formula, space group, case, method, remark, work function [eV]
NiCoGe(10-10) surface, P-62m, 11.4 Å film, r²SCAN, -, 4.7
InAlTe3, R3m, "sheet, 2 layers", rVV10, doubtful, 5.3